Simulation summary

At the r2SCAN meta-GGA level, ScZr2Pt (Immm, No. 71) shows a quadrupole coupling size (Zr) of 40.1 MHz and a highest NQR line (Zr) of 11.7 MHz.

According to r2SCAN meta-GGA, FeRhGa2 (P4/mmm, No. 123) has a quadrupole coupling size (Ga) of 10.3 MHz and a highest NQR line (Ga) of 5.14 MHz.

According to r²SCAN+rVV10, MgZnTe2 (P3m1) has a quadrupole coupling size (Zn) of 1.09 MHz and a highest NQR line (Zn) of 0.326 MHz.

At the r²SCAN+U level, BiNiO(AsO4) (P-1) shows a quadrupole coupling size (Ni) of 9.99 MHz, a highest NQR line (Ni) of 5.04 MHz, a field gradient Vzz (As) of -3.76 ×10²¹ V/m², a field gradient's asymmetry (As) of 0.30, a quadrupole coupling size (As) of 28.2 MHz and a highest NQR line (As) of 14.3 MHz.